Q: What does HSE06 give for cadmium substituting for boron in h-BN (remark: this charge state isn't settled)?
A: The dNN(Cd–N) at q = +1 is 2.14 Å, the off-center displacement of Cd (charge state +1) is 1.32 Å, the dNN(Cd–N) at q = 0 is 2.08 Å, the off-center displacement of Cd (charge state 0) is 1.23 Å, the dNN(Cd–N) at q = -1 is 2.06 Å and the off-center displacement of Cd (charge state -1) is 1.19 Å.

Q: What does HSE06 give for cadmium substituting for aluminum in Al7InN8 [No. 8] (an ordered alloy, on the 2a site with 4 N neighbours at a mean 1.91 Å)?
A: The dNN(Cd–N) at q = 0 is 2.16 Å, the off-center displacement of Cd (charge state 0) is 0.06 Å, the dNN(Cd–N) at q = -1 is 2.18 Å and the off-center displacement of Cd (charge state -1) is 0.04 Å.